formula  symmetry  functional  remark  mixing enthalpy with respect to R-3m AlSiTe and R-3m AlSiSe [meV per atom]
Al2 Se1 Si2 Te1  P2/m  HSE  doubtful: it includes the strain energy of another functional's geometry  0.102